Calculations on Mo2PtNi [Pmmm] with BEEF-vdW yield a formation enthalpy of -0.1 eV atom⁻¹.

With r2SCAN meta-GGA, we obtain for CuAu-type NiPt a lowest zone-centre optic mode frequency (negative when imaginary) of 176.6 cm-1.

With SevenNet-0 (machine-learned potential), we obtain for MgHfO3 [R-3] a polycrystalline shear modulus in the Voigt-Reuss-Hill approximation of 68.42 GPa, a Young's modulus E in the Hill approximation of 177.5 GPa, a C11 of 263.3 GPa, a C12 of 121.1 GPa, a C13 of 87.06 GPa and a C33 of 211.6 GPa.

With MS0, we obtain for Al3PAsSb [Imm2] an atomic volume of 24 A^3/atom.

Calculations on BaPt2Zn2 [I4/mmm] (shear strain of +1.12% between the [100] and [001] directions) with DFT (PBEsol) (remark: without LO-TO splitting) yield an ω_max(Γ) of 174 cm-1.

Calculations on SrGa2Bi [P4/mmm] (fixed SrSn2Bi cell) with HSE06 hybrid DFT yield a calculated band gap of 0.0 eV.

With HSE06+D3(BJ), we obtain for ReMoS3Te [P3m1] a C33 of 89.22 GPa, a C44 of 26.72 GPa and a Poisson's ratio from the Hill-averaged bulk and shear moduli of 0.224.

Calculations on SnBiSe3 [R-3] with HSE12 yield a calculated band gap of 0.7 eV.

Calculations on Ca3Cd2Cu2As4 [P-3m1] ((11-20)-plane biaxial strain: -2.25%) with PET-MAD-S 1.6+D3(BJ) (machine-learned potential) (remark: without LO-TO splitting) yield an ω_max(Γ) of 247 cm-1.

Calculations on ordered Cs0.5Na0.5ZnP [P-3m1] with DFT (PBEsol) yield a formation enthalpy of -0.4 eV atom⁻¹.

Calculations on GaIn2B2N5 [Cm] with DFT (PBEsol) (remark: doubtful) yield a direction-averaged optical dielectric constant of 7.142 and a long-wavelength refractive index n∞ averaged over polarisation directions of 2.672.

Calculations on In3AlSb4 [R3m] with SOGGA (remark: doubtful: the gap is so narrow that the bands may be crossed or inverted) yield a calculated band gap of 0.1 eV.

Calculations on Sr2Mg2PdPtSi4 [C222] with r2SCAN meta-GGA yield a DOS near EF (about ±0.4 eV) of 0.330 states/eV per atom, a largest normal-mode wavenumber at the simulation cell's Brillouin-zone center of 392.7 cm-1 and a SrMgPdSi2–SrMgPtSi2 mixing energy (I-4m2 endmembers as reference) of -1.549 meV atom⁻¹.

With MS1, we obtain for RhPt [P4/nmm] a DOS near EF (about ±0.2 eV) of 1.389 states/eV per atom and a mean magnitude of the group velocity on the Fermi surface of 3.931 10⁵ m/s.

Calculations on Cs2NaInH6 [Fm-3m] (pressurized to 4.5 GPa) with WC yield a calculated smallest direct gap of 1.879 eV.

With r2SCAN+D3(BJ)-ATM, we obtain for Cu2In [R3m] (fixed Ag2In cell) a calculated band gap of 0.0 eV.